* AlCo3Si3 [Ia-3d, cubic]: DFT-r2SCAN volume 11.4 Å³ per atom
* MnNi2 [C2/m]: DFT-r2SCAN volume 11.4 Å³ per atom